Simulation summary

SiGe5N8 (space group Pm), +1.6% biaxial strain in the (001) plane; RPBE; calculated VBM–CBM gap: 2.48 eV
SrIn2As2 (space group #194), uniaxial strain ε = -1.2% along [11-20]; GGA-PBEsol; volume per atom: 27.8 Å³/atom
AsNbO4 (space group #2); DFT-LDA (remark: doubtful: it includes the strain energy of another functional's geometry); formation energy per atom: -2.27 eV atom⁻¹
V10Sn3Si3 (space group #189); GGA-PBE; electronic DOS in a window of about ±0.4 eV centered on the Fermi energy: 0.843 states/eV per atom
GeSSe (space group #156); PET-MAD-S 1.6+D3(BJ) (machine-learned potential); volume per atom: 21.2 Å³/atom
Fe2PtNi2 (space group #166), lattice fixed to that of Fe2CoNi2; DFT-LDA; electronic DOS in a window of about ±0.2 eV centered on the Fermi energy: 0.965 states/eV per atom; spin polarization near the Fermi level: -15.75 %; maximum local spin moment: 2.391 μB
Cs4CaMn3F12 (space group R-3m); r²SCAN; magnetization M: 0.25 μB per atom
CaMgCo2Al8 (space group #65); GGA-PBEsol (remark: doubtful: it includes the strain energy of another functional's geometry); formation energy per atom: -0.30 eV atom⁻¹
Sn3PbSeS3 (space group #71); GGA-PBEsol; Voigt–Reuss–Hill shear modulus: 31.70 GPa; Hill-averaged Young's modulus: 80.79 GPa; frequency of the highest optical mode at Γ in the computed cell: 244.5 cm⁻¹; energy relative to the ordered P4/mmm structure: -8.827 meV/atom; polycrystalline Poisson's ratio ν (Hill average): 0.274; polycrystalline P-wave velocity: 4.063 km/s
CaZnO2 (space group #115); GGA-PBE; elastic modulus C13: 88.38 GPa; elastic modulus C33: 89.81 GPa; elastic modulus C44: 36.32 GPa; polycrystalline Poisson's ratio ν (Hill average): 0.374; polycrystalline P-wave velocity: 5.831 km/s; transverse elastic wave velocity in the polycrystal: 2.618 km/s
MgCdTe2 (space group #115); GGA-PBEsol; volume per atom: 33.6 Å³/atom
Ge3Si3N8 (space group C2), +1.6% biaxial strain in the (001) plane; mBJ; calculated minimum direct band gap: 4.032 eV